Simulation summary

Q: What does HSE06@PBE give for a free-standing 2D crystal of ZrHfO₃Te (uniaxial Δa/a0 = +1%, with a the shortest lattice vector)?
A: The calculated minimum direct band gap is 1.671 eV.